First-principles data

crystal  functional  remark  result
LaRhO3(001)/AlInP2(100) [zincblende (110)] heterojunction  r2SCAN+rVV10 with HSE06 band edges  -  valence band offset (LaRhO3 relative to AlInP2) -0.836 eV; conduction band offset (LaRhO3 relative to AlInP2) -0.876 eV
Rb2CaH4(001)/Te2O5(001) heterojunction  r2SCAN+rVV10 with HSE06 band edges  -  valence band offset (Rb2CaH4 relative to Te2O5) 0.736 eV; conduction band offset (Rb2CaH4 relative to Te2O5) 1.83 eV
4H SiC(11-20)/ZnSiN2(010) heterojunction  r2SCAN+rVV10 with HSE06 band edges  -  valence band offset (SiC relative to ZnSiN2) 1.63 eV; conduction band offset (SiC relative to ZnSiN2) -0.108 eV
Fm-3m MgSe(100) on P-4m2 Si3Ge(110) [diamond structure (100)]  r2SCAN+rVV10 with HSE06 band edges  -  valence band offset (MgSe relative to Si3Ge) -1.55 eV; conduction band offset (MgSe relative to Si3Ge) 0.158 eV
PbSe(110)/CuGaS2(110) heterojunction  r2SCAN+rVV10 with HSE06 band edges  -  valence band offset (PbSe relative to CuGaS2) 0.248 eV; conduction band offset (PbSe relative to CuGaS2) -1.63 eV
BaAgP(0001)/CaF2(111) heterojunction  r2SCAN+rVV10 with HSE06 band edges  -  valence band offset (BaAgP relative to CaF2) 8.72 eV; conduction band offset (BaAgP relative to CaF2) -0.0375 eV
PbS(110)/CuGaTe2(110) heterojunction  r2SCAN+rVV10 with HSE06 band edges  -  valence band offset (PbS relative to CuGaTe2) -0.300 eV; conduction band offset (PbS relative to CuGaTe2) -1.06 eV
Sr2Sn(001)/BaSrTi2O6(110) [perovskite (100)] heterojunction  r2SCAN+rVV10 with HSE06 band edges  -  valence band offset (Sr2Sn relative to BaSrTi2O6) 3.20 eV; conduction band offset (Sr2Sn relative to BaSrTi2O6) 0.427 eV
InGaSb2(100) [zincblende (110)]/ScCl3(0001) heterojunction  r2SCAN+rVV10 with HSE06 band edges  -  valence band offset (InGaSb2 relative to ScCl3) 4.48 eV; conduction band offset (InGaSb2 relative to ScCl3) -0.558 eV
Ca4As2O(001)/AgYTe2(001) heterojunction  r2SCAN+rVV10 with HSE06 band edges  -  valence band offset (Ca4As2O relative to AgYTe2) 0.473 eV; conduction band offset (Ca4As2O relative to AgYTe2) 0.895 eV
KCuO2(110)/Ba2BiSbO6(0001) heterojunction  r2SCAN+rVV10 with HSE06 band edges  -  valence band offset (KCuO2 relative to Ba2BiSbO6) -1.57 eV; conduction band offset (KCuO2 relative to Ba2BiSbO6) -1.33 eV
R-3m Th3N4(0001) on Cmc21 Rb2Se3(110)  r2SCAN+rVV10 with HSE06 band edges  -  valence band offset (Th3N4 relative to Rb2Se3) 0.300 eV; conduction band offset (Th3N4 relative to Rb2Se3) 0.991 eV
NaBr(110)/Ba2ZrS4(001) heterojunction  r2SCAN+rVV10 with HSE06 band edges  -  valence band offset (NaBr relative to Ba2ZrS4) -1.91 eV; conduction band offset (NaBr relative to Ba2ZrS4) 2.07 eV
Fm-3m CaO(100) on Pnma SrH2(100)  r2SCAN+rVV10 with HSE06 band edges  -  valence band offset (CaO relative to SrH2) -0.325 eV; conduction band offset (CaO relative to SrH2) 0.776 eV
TiO2(101) (I4_1/amd)/CaGe2O5(10-1) heterojunction  r2SCAN+rVV10 with HSE06 band edges  -  valence band offset (TiO2 relative to CaGe2O5) -0.657 eV; conduction band offset (TiO2 relative to CaGe2O5) -1.73 eV
SrTiO3(100)/CaO(100) heterojunction  r2SCAN+rVV10 with HSE06 band edges  -  valence band offset (SrTiO3 relative to CaO) 0.350 eV; conduction band offset (SrTiO3 relative to CaO) -1.63 eV
Pm-3m Ca3SnO(110) on P63mc CdSe(11-20)  r2SCAN+rVV10 with HSE06 band edges  -  valence band offset (Ca3SnO relative to CdSe) 2.03 eV; conduction band offset (Ca3SnO relative to CdSe) 0.809 eV
K2Te(111)/CoCr2O4(111) heterojunction  r2SCAN+rVV10 with HSE06 band edges  -  valence band offset (K2Te relative to CoCr2O4) 0.0504 eV; conduction band offset (K2Te relative to CoCr2O4) -1.02 eV
Cu2ZnGeSe4(001)/MgSe(100) heterojunction  r2SCAN+rVV10 with HSE06 band edges  -  valence band offset (Cu2ZnGeSe4 relative to MgSe) 0.788 eV; conduction band offset (Cu2ZnGeSe4 relative to MgSe) -0.953 eV
I4/mcm RbN3(101) on I41/amd ZrSiO4(110)  r2SCAN+rVV10 with HSE06 band edges  -  valence band offset (RbN3 relative to ZrSiO4) 1.35 eV; conduction band offset (RbN3 relative to ZrSiO4) 0.422 eV
MgGeP2(101)/Na3As(10-10) heterojunction  r2SCAN+rVV10 with HSE06 band edges  -  valence band offset (MgGeP2 relative to Na3As) -0.584 eV; conduction band offset (MgGeP2 relative to Na3As) 0.785 eV
RbNdO2(10-14)/TiO2(110) (P4_2/mnm) heterojunction  r2SCAN+rVV10 with HSE06 band edges  4f levels left out  valence band offset (RbNdO2 relative to TiO2) 0.265 eV; conduction band offset (RbNdO2 relative to TiO2) 1.68 eV
F-43m InAs(110) on Pnma MoO3(100), fit 2  r2SCAN+rVV10 with HSE06 band edges  -  valence band offset (InAs relative to MoO3) 1.99 eV; conduction band offset (InAs relative to MoO3) -0.923 eV
AgScO2(01-12)/SnTe(100) heterojunction  r2SCAN+rVV10 with HSE06 band edges  -  valence band offset (AgScO2 relative to SnTe) -2.55 eV; conduction band offset (AgScO2 relative to SnTe) 0.715 eV
MgO(100)/BaMg2P2(10-11) heterojunction  r2SCAN+rVV10 with HSE06 band edges  -  valence band offset (MgO relative to BaMg2P2) -2.52 eV; conduction band offset (MgO relative to BaMg2P2) 2.42 eV
hexagonal MoS2(0001)/PtF4(010) heterojunction, fit 2  r2SCAN+rVV10 with HSE06 band edges  -  valence band offset (MoS2 relative to PtF4) 2.33 eV; conduction band offset (MoS2 relative to PtF4) 0.471 eV
CsF(100)/K2UO4(001) heterojunction  r2SCAN+rVV10 with HSE06 band edges  -  valence band offset (CsF relative to K2UO4) -2.55 eV; conduction band offset (CsF relative to K2UO4) 1.51 eV
Bi4Ge3O12(100)/Cu2ZnSnS4(001) heterojunction, fit 2  r2SCAN+rVV10 with HSE06 band edges  -  valence band offset (Bi4Ge3O12 relative to Cu2ZnSnS4) -2.24 eV; conduction band offset (Bi4Ge3O12 relative to Cu2ZnSnS4) 1.01 eV
LiZnP(110)/Sr2In2O5(100) heterojunction  r2SCAN+rVV10 with HSE06 band edges  -  valence band offset (LiZnP relative to Sr2In2O5) 0.762 eV; conduction band offset (LiZnP relative to Sr2In2O5) 0.316 eV
CuSbS2(001)/Zr3GeO8(101) heterojunction  r2SCAN+rVV10 with HSE06 band edges  -  valence band offset (CuSbS2 relative to Zr3GeO8) 2.69 eV; conduction band offset (CuSbS2 relative to Zr3GeO8) -1.38 eV
GaSb(100)/LiF(100) heterojunction  r2SCAN+rVV10 with HSE06 band edges  -  valence band offset (GaSb relative to LiF) 6.20 eV; conduction band offset (GaSb relative to LiF) -5.04 eV
P3121 Se(10-10) on I-42d CuGaSe2(110)  r2SCAN+rVV10 with HSE06 band edges  -  valence band offset (Se relative to CuGaSe2) -0.00843 eV; conduction band offset (Se relative to CuGaSe2) 0.203 eV